DFT results

## amorphous hydrogenated silicon carbide (a-SiC:H) containing 42 at.% hydrogen (Si40C44H60 model), reaction Si-C + H2 → Si-H + H-C of one molecule with one Si-C bond, at one 1.88 Å bond picked as typical, with the attacked Si bonded to 1 H and 3 C, and the leaving C to 2 H and 2 Si at angles of 108°, 111° and 112° to the bond, in the product
r2SCAN+rVV10 results
remark: the glass is a bond-switching model
distance from the attacked Si to the leaving C: 3.48 Å
distance from the attacked Si to the molecule's attacking H: 1.48 Å
distance from the molecule's attacking H to the transferred H: 2.08 Å
distance from the leaving C to the transferred H: 1.09 Å

## carbon-doped oxide (SiCOH) with two CH3 for every three Si (amorphous Si27C18O45H54 model), reaction Si-CH3 + HBr → Si-Br + CH4 of one molecule with one Si-CH3 bond, initial state with the molecule beside one typical 1.84 Å bond, which joins the target Si (neighbors: 3 O, 1 C) to the leaving C (neighbors: 3 H, 1 Si, angles to this bond 110°, 112° and 112°)
r2SCAN+rVV10 results
remark: the glass is a bond-switching model
distance from the attacked Si to the leaving C: 1.84 Å
distance from the attacked Si to the molecule's Br: 6.22 Å
distance from the molecule's Br to the transferred H: 1.44 Å
distance from the leaving C to the transferred H: 5.52 Å

## non-crystalline SiBCN with 8 atom % H (represented by Si28B24N54C8H10), reaction Si-C + HBr → Si-Br + H-C of one molecule with one Si-C bond, final state of the reaction at one representative bond, initial d(Si–C) = 1.96 Å, attacked Si bound to 3 N + 1 C, leaving C to 1 B + 3 Si, initial angles to the bond at C = 80°, 108°, 134°
r2SCAN+rVV10 results
remark: the glass is a bond-switching model; other bonds change too; the molecule splits at another bond first
distance from the attacked Si to the leaving C: 3.44 Å
distance from the attacked Si to the molecule's Br: 2.26 Å
distance from the molecule's Br to the transferred H: 4.99 Å
distance from the leaving C to the transferred H: 1.10 Å

## OSG network (SiCOH) of composition Si30C10O55H30 with a third as many CH3 groups as silicon atoms, reaction Si-CH3 + NH3 → Si-NH2 + CH4 of one molecule with one Si-CH3 bond, one reaction site chosen for a low transition state (1.83 Å bond, attacked Si with 3 O and 1 C nearest neighbors, leaving C with 3 H and 1 Si at 110°, 111° and 112° to the bond), evaluated in the pre-reaction complex
r2SCAN+rVV10 results
remark: the glass is a bond-switching model
distance from the attacked Si to the leaving C: 1.88 Å
distance from the attacked Si to the molecule's N: 2.04 Å
distance from the molecule's N to the transferred H: 1.02 Å
distance from the leaving C to the transferred H: 2.69 Å